| compound | space group | system | method | remark | result | measured |
|---|---|---|---|---|---|---|
| the reaction CH2NH* → CH2* + NH* on Al-terminated RuAl(100) | - | - | harmonic transition-state theory on optB88-vdW//rev-vdW-DF2 | the same calculation in rev-vdW-DF2 missed its lab check on barriers | log10 of the forward rate coefficient in s⁻¹ at 200 °C 0.6; log10 of the forward rate coefficient in s⁻¹ at 300 °C 3.0; log10 of the forward rate coefficient in s⁻¹ at 400 °C 4.6; log10 of the reverse rate constant in s⁻¹ at 300 °C, per site at unit coverages 2.8; base-10 logarithm of the reactive sticking coefficient at 300 °C -0.1 | - |
| wurtzite GaN | P63mc | interstitial N next to interstitial N, charge +2, Cs symmetry, local vibrational mode: the 3rd highest of 8 found about its light atoms, mainly a stretch of N-N | HSE06 at r2SCAN's lattice | the defect has a further local mode, which wasn't calculated | vibrational frequency in the harmonic approximation 1173 cm^-1 | - |
| (110)Si/SiO₂ structure | - | Si atom (bonded to 4 O at 1.59 to 1.81 Å; 3.1 Å from the defect's centre; 5.0 Å into the amorphous SiO2 from the interface) at a Si dangling bond (backed by three O) (charge +1; 4.0 Å into the amorphous SiO2 from the interface) in a stack | HSE06 ΔSCF | atoms' shifts narrowly missed their lab check; one small model of the interface; atoms move off their sites; the frozen core made Si's shifts 12% too large in test molecules; includes this model's interface dipole | Si 2p binding energy shift with respect to the average in the interior of defect-free silicon 5.44 eV | - |
| polar orthorhombic (Pca21) ZrO₂ with Ce on 12.5% of the cation sites | - | fully relaxed Zr₂₈Ce₄O₆₄ supercell, one special quasi-random structure | LDA | - | lattice parameter a 5.243 Å; unit-cell parameter b 5.068 Å; c lattice parameter 5.092 Å | - |
| amorphous SiO_x (x = 1.5) in a supercell of composition Si₄₄O₆₆ | - | reaction Si-Si + H2O → Si-OH + H-Si of one molecule with one Si-Si bond, at one 2.42 Å bond picked for a low transition state and for a low product, with the attacked Si bonded to 2 O and 2 Si, and the leaving Si to 2 O and 2 Si at angles of 102°, 111° and 117° to the bond | r2SCAN+rVV10 | the glass is a bond-switching model | calculated electronic gap of the cell at k = 0 before the gas molecule enters 3.04 eV; calculated reactant-state energy gap of the cell at the Gamma point (molecule alongside) 2.96 eV; calculated E_LUMO − E_HOMO at Γ for the TS cell 2.50 eV; calculated product-state energy gap of the cell at the Gamma point 3.22 eV | - |
| S atom adsorbed on the surface of a freestanding 1T-HfS₂ monolayer | - | - | r2SCAN+rVV10 | one charge is never the lowest in HSE06 (negative U); such values missed their lab check | charge-state transition level (+1/+2) referenced to the VBM -0.12 eV; charge-state transition level (+1/+2) under the CBM 1.74 eV; (+2/+1) charge transition level relative to the vacuum level -6.82 eV; charge-state transition level (0/+1) referenced to the VBM -0.19 eV; charge-state transition level (0/+1) under the CBM 1.82 eV; (+1/0) charge transition level relative to the vacuum level -6.90 eV | - |
| the reaction NHNH* → NHN* + H* on Rh(211) | - | - | rev-vdW-DF2 | this method missed its lab check | forward barrier E_a,fwd, referenced to the adsorbed reactant 1.03 eV; apparent activation barrier, referenced to the gas-phase reactant -1.63 eV | - |
| bare TiN (100) substrate | - | C atom (bonded to O and Ru, and to Ti of the surface; one of 2 alike) of intact adsorbed tricarbonyl(2,3-dimethylbutadiene)ruthenium, 0.86 nm⁻² coverage | r2SCAN on r2SCAN+rVV10 geometries | - | Bader atomic charge q(C) in the electronic ground state 0.56 e; QTAIM charge of C in the presence of the core hole, including the hole's charge -0.14 e; core-hole-induced increase in the adsorbate's Bader electron count (overestimates CT) 1.02 | - |
| *Mo(C₂H₅)I₃ + *H → *MoI₃ + *C₂H₆ on Mo(110) | - | - | rev-vdW-DF2 | this method puts whole depositions too far uphill; a bond is so stretched that an adsorbate may be little more than its pieces | ΔE_rxn (species adsorbed separately) 0.30 eV | - |
| gas-phase dissociative electron attachment e⁻ + ZnCl(Me-amd) → Zn(Me-amd) + Cl⁻ | - | Me-amd: N,N'-dimethylacetamidinato | PBE0-D3(BJ)//ωB97X-D3(BJ) | not checked against measurements | thermochemical threshold at 0 K 1.10 eV | - |
| monoclinic (P21/c) HfO2 with Al on 6.25% of the cation sites and compensating vacancies on 1.56% of the O sites | - | clamped to the polar phase's (001) plane at -1% biaxial strain, in its own lowest orientation, one quasi-random Hf30Al2O63 cell | HSE06 on r2SCAN+rVV10 geometries | not checked against measurements | highest occupied electronic level measured from that of the polar Pca2_1 film, with energies lined up at the anions -0.07 eV; conduction-band-minimum shift from the polar Pca21 film's value, anion-aligned 0.20 eV | - |
| clean Ge(100)-p(2×2) with buckled dimers | - | reaction Ge2H6 → GeH3* + GeH3*, 1.28 nm² supercell, gas pressure 10 Pa | transition-state theory on rev-vdW-DF2//r2SCAN+rVV10 | this method missed its lab check on sticking probabilities; a lower path may exist; other bonds change too; the product can fall back, so it assumes a further step that takes 1 s; with estimated vibrations | log10 of the net turnover frequency in s⁻¹ at 150 °C, neglecting competing reactions -7.4; log10 of the net turnover frequency in s⁻¹ at 250 °C, neglecting competing reactions -8.1; log10 of the net turnover frequency in s⁻¹ at 350 °C, neglecting competing reactions -8.6; log10 of the net turnover frequency in s⁻¹ at 450 °C, neglecting competing reactions -8.9 | - |
| gas-phase ligand exchange between TiF₄ and SiCl₄ to form TiClF₃ and SiCl₃F | - | - | transition-state theory with Eckart tunneling on r2SCAN-D4//ωB97X-D3(BJ) | not checked against measurements | log10 of the high-pressure-limit rate constant (cm³ molecule⁻¹ s⁻¹) at 100 °C -24.5; log10 of the high-pressure-limit rate constant (cm³ molecule⁻¹ s⁻¹) at 200 °C -22.3; log10 of the high-pressure-limit rate constant (cm³ molecule⁻¹ s⁻¹) at 300 °C -20.9; log10 of the high-pressure-limit rate constant (cm³ molecule⁻¹ s⁻¹) at 400 °C -19.8 | - |
| clean Si(001)-2×1 | - | band of the Ge-B stretch of BH2 bonded to two Ge (mixed with the skeletal bend at GeH bonded to B, Ge and two Si; the higher in wavenumber of 2 such; one mode per cell) at the reacting site after the step BH3(g) → BH2* + H* (at the two atoms of one dimer (bare Ge and bare Ge)), 2.4 nm² cell | rev-vdW-DF2 | not checked against measurements; the product may have lower forms | surface-normal component of the infrared intensity per cell 0.1 km/mol | - |
| hole-induced peroxide defect (self-trapped holes, net charge +2) in amorphous In-Ga-Zn oxide of atomic ratio In:Ga:Zn = 1:4:1 | - | on atoms at most a few Å from an O site at the VB maximum, starting bond distances to Ga/In/Zn = 1.80/2.07/2.09 Å | r²SCAN | a learned potential made the glass; not checked against measurements, and a related check on crystals missed; a single hole may be bound too weakly; one site in one model; includes a lasting rearrangement of the glass; the holes would rather be in the valence band | effective U of the defect -0.60 eV | - |
| monoclinic hafnium dioxide | P2₁/c | Hᵢ-Al_Hf pair, charge -2, atom: Al with 6 O at 1.84 to 2.23 Å, part of the defect | r2SCAN ΔSCF | such values missed their lab check, which had only other elements | Al 2p core-level binding energy shift relative to substitutional Al on the Hf site in charge state -1 -0.41 eV; Al 2p initial-state CLS vs. Al_Hf (q = -1) -0.40 eV; Al 2p XPS shift due to final-state effects (referenced to aluminum substituting for hafnium in the -1 charge state) -0.01 eV | - |
| hexagonal lanthanum(III) oxide | - | point defect Bi_La | DD-RSH-CAM | spin-orbit coupling matters here, and is left out; r2SCAN misplaces the host's 4f levels; the host's gap may be too wide | charge-state transition level (-3/0) referenced to the VBM 4.68 eV; charge-state transition level (-3/0) under the CBM 1.61 eV; charge-state transition level (-4/-3) referenced to the VBM 4.91 eV; charge-state transition level (-4/-3) under the CBM 1.37 eV | - |
| α-Al₂O₃ (0001) (hydroxylated, bridging OH: 15.3 nm⁻²) | - | surface O atom (bonded to H and Al, and to W of the adsorbate; donating 2 H bonds to O; 0.3 Å above the adsorbate-free surface's top heavy atom) beside intact adsorbed WOF4, 0.73 nm⁻² coverage | r2SCAN on r2SCAN+rVV10 geometries | - | Bader atomic charge q(O) in the electronic ground state -1.45 e; QTAIM charge of O in the presence of the core hole, including the hole's charge -0.94 e | - |
| rhombohedral dibismuth tritelluride | R3̄m | point defect Cl_Te, Wyckoff 3a site with 6 Bi neighbours, mean distance 3.27 Å, under the most favourable growth conditions, Δμ_Cl = -1.7 eV and Δμ_Te = -0.45 eV relative to the elemental phases | r2SCAN+rVV10 with HSE06 band edges | not checked against measurements | formation energy at the VBM for charge state +1 -0.33 eV; formation energy at the VBM for charge state -1 1.67 eV; midgap formation energy 0.09 eV | - |
| cyclic C(CC)CCC(CH₂)CHCH adsorbed on the Ru(101̄5) surface | - | - | rev-vdW-DF2 | - | closest C(ads)–Ru(surf) contact 2.01 Å; longest intra-adsorbate C-C bond length 1.48 Å | - |
| one Pt atom on free-standing monolayer 1T-PtSe2 with one Pt vacancy | - | - | RPBE on r2SCAN+rVV10 geometries | not checked against measurements; a trap on the path costs more to leave; from below, a trap on the path costs more to leave | out-of-plane diffusion barrier across the sheet from the top side, from the landing site 0.08 eV; permeation barrier through the sheet from the lower side, relative to the adsorption site where the atom lands 2.00 eV | - |
| wurtzite aluminium nitride | - | point defect Si_N, spin-polarized, total moment 2 μB at charge state +1 and 1 μB at charge state 0 | HSE06 | - | charge-state transition level (0/+1) referenced to the VBM 2.26 eV; charge-state transition level (0/+1) under the CBM 3.33 eV | AlN (P63mc): defect level below the conduction band = 250 meV (for Si, donor ionization energy), defect level below the conduction band = 62 meV (for Si, donor ionization energy, Si on cation site) |
| low-density amorphous structure of InGaZnO₄ at 5.24 grams per cubic centimetre | - | In atom (neighbours O at 2.10, 2.10, 2.11, 2.18 and 2.19 Å; nearest metal Zn at 2.96 Å), quenched structure 8, no defects | r²SCAN | not checked against measurements; a learned potential made the glass | initial-state In 1s core-level binding energy shift relative to the In average in the defect-free film -0.35 eV | - |
| beta-Si₃N₄ (0001) (clean surface) | - | surface N atom (bonded to N and 2 Si; 0.9 Å below the adsorbate-free surface's top heavy atom) beside adsorbed atomic O, 0.67 nm⁻² coverage | r2SCAN ΔSCF on r2SCAN+rVV10 geometries | its lab check passed, but had no case like this; the surface is metastable, as it has a lower form; a bond of the surface opens | BE(N 1s) relative to E_vac of the surface prior to adsorption (single-line experimental calibration) 404.01 eV; N 1s binding energy shift relative to the substrate peak 1.38 eV; initial-state contribution to the N 1s core-level shift relative to the substrate peak 1.33 eV; final-state contribution to the N 1s core-level shift relative to the substrate peak 0.05 eV | - |
| amorphous In-Zn oxide (In:Zn = 1:3) | - | O atom (bonded to 1 In and 4 Zn; to 1 In and 3 Zn without the defect; 3.47 Å from the defect) at an O vacancy (charge 0; the missing O was bonded to 2 In and 2 Zn; nearest metals In at 1.4 Å, Zn at 2.1 Å, In at 2.7 Å, Zn at 3.2 Å and Zn at 3.3 Å) | LAK on r2SCAN geometries | such values missed their lab check; a learned potential made the glass; includes a lasting rearrangement of the glass | NQCC C_Q for ¹⁷O 2.86 MHz | - |
| (La,Si):Hf₀.₅Zr₀.₅O₂, tetragonal P42/nmc, 6.25% La plus 3.12% Si cation-site substitution with compensating vacancies on 1.56% of O sites | - | fully relaxed Zr₁₅Hf₁₄La₂SiO₆₃ supercell, one special quasi-random structure | r2SCAN+rVV10 | not checked against measurements; the tetragonal cell is distorted, and is tetragonal only on average | bulk modulus (Voigt–Reuss–Hill average) 199 GPa; VRH shear modulus 62 GPa | - |
| indium gallium oxide (amorphous, 1 In per 2 Ga) | - | O atom (bonded to 1 In and 2 Ga at 1.80 to 2.14 Å), quenched structure 2, no defects | HSE06 on r2SCAN geometries | such values missed their lab check; a learned potential made the glass | NQCC C_Q for ¹⁷O 5.32 MHz | - |
| gaseous Si(O)HBr⁺ | - | doublet, cation of: bromohydridooxosilicon | ωB97X-D3(BJ) | the ion is at best metastable | harmonic vibrational frequency of mode 1 of 6 (ascending order) 181 cm^-1; harmonic vibrational frequency of mode 2 of 6 (ascending order) 523 cm^-1; harmonic vibrational frequency of mode 3 of 6 (ascending order) 530 cm^-1; harmonic vibrational frequency of mode 4 of 6 (ascending order) 716 cm^-1; harmonic vibrational frequency of mode 5 of 6 (ascending order) 990 cm^-1; harmonic vibrational frequency of mode 6 of 6 (ascending order) 2347 cm^-1 | - |
| polar orthorhombic (Pca21) HfO₂ with Mg on 3.12% of the cation sites and compensating vacancies on 1.56% of the O sites | - | (001) film, +1% biaxial strain, Hf₃₁MgO₆₃ SQS cell, homogeneous polarization switching via the tetragonal phase | HSE06 on r2SCAN+rVV10 geometries | the tetragonal structure is distorted | calculated energy gap (at the transition state) 5.9 eV | - |
| amorphous In-Zn oxide (In:Zn = 1:1) | - | O atom (bonded to 2 In and 2 Zn; 2.61 Å from the defect) at an O vacancy (charge +2; the missing O was bonded to 1 In and 3 Zn; nearest metals Zn at 2.3 Å, Zn at 2.3 Å, Zn at 2.5 Å, In at 2.5 Å and Zn at 3.0 Å) | r²SCAN | such values missed their lab check; a learned potential made the glass | NQCC C_Q for ¹⁷O 3.08 MHz; asymmetry η_Q of the quadrupole coupling tensor 0.65 | - |
| Cl_ad on TiAl(110) (γ phase, Al-terminated) | - | - | detailed balance with unit sticking on rev-vdW-DF2 | this method missed its lab check on binding energies | log10 of the thermal desorption rate constant k_des in s⁻¹ at 200 °C -24.0; log10 of the thermal desorption rate constant k_des in s⁻¹ at 300 °C -17.4; log10 of the thermal desorption rate constant k_des in s⁻¹ at 400 °C -12.7 | - |
| amorphous In-Ga-Zn oxide (In:Ga:Zn = 2:1:3) | - | O atom (bonded to 1 In, 1 Ga and 1 Zn at 1.83 to 2.05 Å), defect-free, quenched sample 2 | r2SCAN with semicore states | such values missed their lab check; a learned potential made the glass; the sign means little, as η is near 1 | NQCC C_Q for ¹⁷O 4.39 MHz | - |